First-principles data

Task: estimate the PBEsol result for PbCaFeN2 (C2/m).
Answer: average volume per atom 16 Å^3/atom

Q: What does HSE06+D3 give for C4H4Cl2 (P-1) (at 4.5 gigapascals)?
A: The average volume per atom is 11 Å^3/atom.